rock-salt TaC, Cl_C, site fraction 1/16
functional: DFT-PBE
remark: doubtful
substitution energy: 2.98 eV

MnNi2TiO6 [R3], Co substituting for Ni (site 1 of 2), 1 in 8
functional: DFT-PBE
remark: doubtful: it includes the strain energy of another functional's geometry
substitution energy: 0.07 eV

InGaSSe [P3m1], Br substituting for S (next to 3 In), 1 in 8
functional: RPBE+D3
remark: doubtful: it includes the strain energy of another functional's geometry
substitution energy: 0.85 eV

ordered InGa0.5Al0.5O3 [P-6m2], Cd_In, site fraction 1/6
functional: DFT-PBEsol
substitution energy: 3.03 eV

ordered Sn0.5Ge0.5Se [Pmn2_1], As_Se (next to 3 Ge), site fraction 1/16
functional: rVV10
substitution energy: 1.27 eV

Sr2Ni2SiGe [Pmm2], As substituting for Ge, 1 in 4
functional: DFT-PBEsol
substitution energy: -0.99 eV

α-Ge3N4, Al_Ge (site 2 of 2), site fraction 1/12
functional: DFT-r2SCAN
remark: doubtful: it includes the strain energy of another functional's geometry
substitution energy: -0.99 eV

hexagonal WSi2 [P6_222], In_Si, site fraction 1/18
functional: WC
remark: doubtful: it includes the strain energy of another functional's geometry
substitution energy: 2.12 eV

PdCoIr2Si8 [Cmmm], Fe_Ir, site fraction 1/4
functional: PW91
remark: doubtful: it includes the strain energy of another functional's geometry
substitution energy: 0.91 eV

Co2Cu [P-3m1], Zn_Co, site fraction 1/18
functional: MACE-MPA-0 (machine-learned potential)
substitution energy: -0.02 eV

TiTaSi2 [P-6m2], Al substituting for Si, 1 in 18
functional: DFT-r2SCAN
substitution energy: 0.09 eV

NbMoN2 [P6_3/mmc], Bi_Nb, site fraction 1/8
functional: DFT-PBE
remark: doubtful
substitution energy: 5.75 eV

In5AlAs6 [P1], P_As (site 4 of 6), site fraction 1/12
functional: DFT-r2SCAN
substitution energy: 0.02 eV

Li2CdSiGe2 [R3m], Pb_Li (site 2 of 2), site fraction 1/8
functional: DFT-PBE
substitution energy: 1.83 eV

Au [Fm-3m], Cu substituting for Au, 1 in 27
functional: vdW-DF
remark: doubtful: it includes the strain energy of another functional's geometry
substitution energy: 0.03 eV

In5GaP3As3 [P3m1], Ge_In (site 4 of 5), site fraction 1/20
functional: MACE-MPA-0 (machine-learned potential)
substitution energy: 1.04 eV

TiSiC2 [P3m1], Bi_Ti (site 3 of 3), site fraction 1/9
functional: DFT-PBEsol
substitution energy: 3.95 eV

MnS [R-3m], As_S, site fraction 1/14
functional: DFT (LDA)
remark: doubtful: it includes the strain energy of another functional's geometry
substitution energy: 2.01 eV

SnSi2CGe2 [P3m1], Bi_Ge (3-fold site), (0001) biaxial strain ε_∥ = -2% (ordered-cell indexing), 1 of 8 sublattice sites
functional: DFT-PBEsol
substitution energy: 1.94 eV

15R-SiC, P_Si (site 4 of 5), site fraction 1/20
functional: MACE-MPA-0 (machine-learned potential)
substitution energy: 1.28 eV

Hg3Zn3S4Se2 [P3m1], Cl_Se (next to 4 Hg), site fraction 1/6
functional: PET-MAD-S 1.6 (machine-learned potential)
substitution energy: -0.62 eV

stannite-type CuZn2GaSe4, Mg_Cu, site fraction 1/4
functional: DFT-PBEsol
substitution energy: -0.55 eV

C49 TiSi2 [Cmcm], W_Ti, site fraction 1/10
functional: DFT-PBE
remark: doubtful: it includes the strain energy of another functional's geometry
substitution energy: 1.97 eV

MgAl2O4 [R3m], Sn_Al (4-fold site), site fraction 1/8
functional: DFT-PBEsol
remark: doubtful
substitution energy: 4.75 eV